With r²SCAN, we obtain for FeNi3 (space group Cmmm, #65) a reflectance at 450 nm of 61 %, a reflectance at 550 nm of 63 %, a reflectance at 633 nm of 67 % and a reflectance at 650 nm of 67 %. With r²SCAN, we obtain for Rb2GdIrO6 (space group Fm-3m, #225) a reflectance at 450 nm of 53 %, a reflectance at 550 nm of 37 %, a reflectance at 633 nm of 35 % and a reflectance at 650 nm of 34 %. Calculations on CdPdBr5 (space group C2/c) with r²SCAN+rVV10 yield a reflectance at 450 nm of 19 %, a reflectance at 550 nm of 29 %, a reflectance at 633 nm of 34 % and a reflectance at 650 nm of 34 %. With r²SCAN, we obtain for Ta3WRu2 (space group Imma, #74) a reflectance at 450 nm of 59 %, a reflectance at 550 nm of 59 %, a reflectance at 633 nm of 59 % and a reflectance at 650 nm of 59 %. Calculations on TiPd2Zn (space group Pmmn, #59) with r²SCAN yield a reflectance at 450 nm of 47 %, a reflectance at 550 nm of 53 %, a reflectance at 633 nm of 56 % and a reflectance at 650 nm of 57 %. With r²SCAN, we obtain for CaPt2InGe (space group P4/nmm, #129) a reflectance at 450 nm of 41 %, a reflectance at 550 nm of 61 %, a reflectance at 633 nm of 66 % and a reflectance at 650 nm of 64 %. With r²SCAN, we obtain for Ca3Mg2Ag4 (space group C2/m, #12) a reflectance at 450 nm of 76 %, a reflectance at 550 nm of 77 %, a reflectance at 633 nm of 76 % and a reflectance at 650 nm of 77 %. Calculations on PtZn2 (space group Cmcm, #63) with r²SCAN yield a reflectance at 450 nm of 45 %, a reflectance at 550 nm of 59 %, a reflectance at 633 nm of 67 % and a reflectance at 650 nm of 68 %. Calculations on MgPdAl (space group Pnma, #62) with r²SCAN yield a reflectance at 450 nm of 46 %, a reflectance at 550 nm of 69 %, a reflectance at 633 nm of 73 % and a reflectance at 650 nm of 73 %. With r²SCAN, we obtain for NbRhZn (space group P-62m, #189) a reflectance at 450 nm of 53 %, a reflectance at 550 nm of 58 %, a reflectance at 633 nm of 59 % and a reflectance at 650 nm of 59 %. With r²SCAN, we obtain for LaPtSn3 (space group Cmmm) a reflectance at 450 nm of 49 %, a reflectance at 550 nm of 53 %, a reflectance at 633 nm of 52 % and a reflectance at 650 nm of 52 %. With r²SCAN, we obtain for La2Mg2Rh4B (space group I4/mmm, #139) a reflectance at 450 nm of 44 %, a reflectance at 550 nm of 52 %, a reflectance at 633 nm of 54 % and a reflectance at 650 nm of 54 %. Calculations on Sr2BiZnO5 (space group Cmc21) with r²SCAN yield a reflectance at 450 nm of 16 %, a reflectance at 550 nm of 14 %, a reflectance at 633 nm of 15 % and a reflectance at 650 nm of 15 %. With r²SCAN, we obtain for Y3Ni4Ga4 (space group I-43m) a reflectance at 450 nm of 45 %, a reflectance at 550 nm of 48 %, a reflectance at 633 nm of 58 % and a reflectance at 650 nm of 58 %. Calculations on La2Pd3Zn6 (space group P-62m, #189) with r²SCAN yield a reflectance at 450 nm of 58 %, a reflectance at 550 nm of 65 %, a reflectance at 633 nm of 67 % and a reflectance at 650 nm of 68 %. Calculations on Mg3InGa7 (space group Cmcm, #63) with r²SCAN yield a reflectance at 450 nm of 78 %, a reflectance at 550 nm of 74 %, a reflectance at 633 nm of 74 % and a reflectance at 650 nm of 74 %. With r²SCAN, we obtain for MoMn4Ru (space group F-43m, #216) a reflectance at 450 nm of 61 %, a reflectance at 550 nm of 58 %, a reflectance at 633 nm of 59 % and a reflectance at 650 nm of 59 %. Calculations on YRhPd2Ga4 (space group R-3m, #166) with r²SCAN yield a reflectance at 450 nm of 44 %, a reflectance at 550 nm of 48 %, a reflectance at 633 nm of 54 % and a reflectance at 650 nm of 55 %. With r²SCAN, we obtain for HfTiInC (space group P-6m2, #187) a reflectance at 450 nm of 46 %, a reflectance at 550 nm of 50 %, a reflectance at 633 nm of 49 % and a reflectance at 650 nm of 49 %. With r²SCAN, we obtain for Sc3CuGa2 (space group P-3m1, #164) a reflectance at 450 nm of 48 %, a reflectance at 550 nm of 50 %, a reflectance at 633 nm of 52 % and a reflectance at 650 nm of 52 %. Calculations on MoPd6Pt2 (space group C2/m) with r²SCAN yield a reflectance at 450 nm of 72 %, a reflectance at 550 nm of 73 %, a reflectance at 633 nm of 73 % and a reflectance at 650 nm of 73 %. Calculations on TaVMo (space group P4/nmm, #129) with r²SCAN yield a reflectance at 450 nm of 55 %, a reflectance at 550 nm of 59 %, a reflectance at 633 nm of 59 % and a reflectance at 650 nm of 59 %. Calculations on PdPt2Sn4 (space group R-3m, #166) with r²SCAN yield a reflectance at 450 nm of 57 %, a reflectance at 550 nm of 54 %, a reflectance at 633 nm of 59 % and a reflectance at 650 nm of 59 %. Calculations on NbCoZn (space group P-62m, #189) with r²SCAN yield a reflectance at 450 nm of 59 %, a reflectance at 550 nm of 60 %, a reflectance at 633 nm of 61 % and a reflectance at 650 nm of 61 %. With r²SCAN, we obtain for V3Ru4Si (space group R-3m, #166) a reflectance at 450 nm of 60 %, a reflectance at 550 nm of 61 %, a reflectance at 633 nm of 62 % and a reflectance at 650 nm of 61 %. Calculations on LaNb2Ru2 (space group I4/mmm, #139) with r²SCAN yield a reflectance at 450 nm of 51 %, a reflectance at 550 nm of 53 %, a reflectance at 633 nm of 53 % and a reflectance at 650 nm of 53 %. With r²SCAN, we obtain for MnFe2B4 (space group Immm) a reflectance at 450 nm of 46 %, a reflectance at 550 nm of 54 %, a reflectance at 633 nm of 55 % and a reflectance at 650 nm of 54 %. Calculations on Sc2Pd3Si (space group P6_3/mmc, #194) with r²SCAN yield a reflectance at 450 nm of 54 %, a reflectance at 550 nm of 55 %, a reflectance at 633 nm of 59 % and a reflectance at 650 nm of 59 %. Calculations on Ti4InBi (space group Cmmm, #65) with r²SCAN yield a reflectance at 450 nm of 50 %, a reflectance at 550 nm of 51 %, a reflectance at 633 nm of 53 % and a reflectance at 650 nm of 53 %. With r²SCAN, we obtain for MgIn (space group P4/mmm, #123) a reflectance at 450 nm of 83 %, a reflectance at 550 nm of 85 %, a reflectance at 633 nm of 81 % and a reflectance at 650 nm of 80 %. Calculations on YPtZn2Ga (space group Imm2) with r²SCAN yield a reflectance at 450 nm of 47 %, a reflectance at 550 nm of 56 %, a reflectance at 633 nm of 70 % and a reflectance at 650 nm of 70 %. Calculations on ZrCl (zirconium monochloride) (space group P-3m1, #164) with r²SCAN+rVV10 yield a reflectance at 450 nm of 33 %, a reflectance at 550 nm of 51 %, a reflectance at 633 nm of 44 % and a reflectance at 650 nm of 42 %.